Computed values

crystal	system	functional	remark	result
alpha-GaN	defect pair of Cd on the Ga site and Si on the Ga site, charge 0, atom: N with 1 Si at 1.73 Å, 2 Ga at 1.95 to 1.96 Å and 1 Cd at 2.23 Å, 1.7 Å from the defect	PBEsol ΔSCF on r2SCAN geometries	such values missed their lab check	N 1s XPS chemical shift relative to the defect-free host -0.08 eV
OH-terminated α-cristobalite SiO<sub>2</sub>(101) bearing 4.9 single Si–OH groups per square nanometer	N atom (in a molecule with no bond to the surface; bonded to 2 C and Si; accepting an H bond from O) of intact adsorbed SiH3(NEt2), areal coverage of 0.61 per square nanometer	PBEsol ΔSCF on r2SCAN+rVV10 geometries	not checked against measurements	core-level N 1s binding-energy shift (relative to N bonded to 2 C and Si in gaseous SiH3(NEt2)) 0.42 eV